r2SCAN molecular dynamics gives the recoil ejection of HfBr from the surface of reconstructed bare monoclinic HfO2(001) with 0.9 nm⁻² of O sites then each taken by 2 Br (E_kick = 20.49 eV away from the surface along its normal, on HfBr as a whole incl. bridging ligands, single run, 5 Hf-O and 2 Br-Hf anchoring bonds, Hf 1.92 Å below the topmost atom, 1.06 nm² cell, 0 K, fragment tracked as kicked atoms with attached ligands, dissociated ones removed) an upward displacement of the departing fragment at t = 115.91 fs of 3.53 Å, an upward displacement of the departing fragment at t = 140.32 fs of 4.01 Å, an upward displacement of the departing fragment at t = 167.04 fs of 4.51 Å, an upward displacement of the departing fragment at t = 197.45 fs of 5.01 Å, an upward displacement of the departing fragment at t = 236.13 fs of 5.52 Å and an upward displacement of the departing fragment at t = 278.13 fs of 6.01 Å.